HSE12s run on tetragonal ZrNbGa in I4/mmm, (100) surface plane, d_slab = 7.6 Å (remark: doubtful: it includes the strain energy of another functional's geometry) finished: surface energy = 2.26 J/m2
r2SCAN run on tetragonal Ti₂Co₂Pd in P4/mbm, (100) surface plane, d_slab = 13.5 Å finished: surface energy = 2.28 J/m2
PET-OMat-S (machine-learned potential) run on hexagonal Y₃NiGa₃Si₂ in P6̄2m, (101̄0) surface plane, d_slab = 5.9 Å finished: surface energy = 1.08 J/m2
r2SCAN+rVV10 run on tetragonal TiNi₂Al₅ in I4/mmm, (100) surface plane, d_slab = 5.9 Å finished: surface energy = 2.08 J/m2
PBEsol run on ZrNbMn2 in P4/mmm, (110) surface, 8.7 Å film finished: surface energy = 2.41 J/m2
PBEsol run on YAu2Ga2 in P4/nmm, (100) surface, 6.4 Å film finished: surface energy = 1.21 J/m2
PBEsol run on orthorhombic gallium (Ga) in Cmcm, (110) surface plane, d_slab = 7.9 Å finished: surface energy = 0.51 J/m2 [experiment: Ga (Cmce): mean surface energy = 0.767 J/m² (283 to 293 K)]
PBEsol run on trigonal Rh₂Pt in P3̄m1, (0001) surface plane, d_slab = 19.9 Å finished: surface energy = 2.66 J/m2
r2SCAN+rVV10+SOC run on orthorhombic ordered PbSe₀.₅Te₀.₅ in Pmmn, (100) surface plane, d_slab = 17.7 Å (remark: doubtful: it includes the strain energy of another functional's geometry) finished: surface energy = 0.37 J/m2
r2SCAN run on rhombohedral BaCoF₆ in R3̄m, (112̄0) surface plane, d_slab = 7.3 Å finished: surface energy = 0.24 J/m2
WC run on hexagonal lanthanum lutetium oxide (LaLuO₃) in P6₃/mmc, (112̄0) surface plane, d_slab = 7.6 Å (remark: doubtful: it includes the strain energy of another functional's geometry) finished: surface energy = 1.19 J/m2
r2SCAN run on BaCaZn2Ge2 in P-3m1, (11-20) surface, 4.3 Å film (remark: doubtful: it includes the strain energy of another functional's geometry) finished: surface energy = 0.84 J/m2
PBEsol run on orthorhombic HfZrCoNi in Amm2, (110) surface plane, d_slab = 6.3 Å finished: surface energy = 2.03 J/m2
BLYP run on orthorhombic BaSrSi in Pnma, (100) surface plane, d_slab = 4.2 Å finished: surface energy = 0.32 J/m2
optB86b-vdW run on tetragonal TiBi₂ in I4/mcm, (101) surface plane, d_slab = 6.7 Å (remark: doubtful: it includes the strain energy of another functional's geometry) finished: surface energy = 0.90 J/m2
PBEsol run on VPd3 in Pm-3m, (111) surface, 8.9 Å film (remark: doubtful: the cell isn't fully relaxed) finished: surface energy = 1.88 J/m2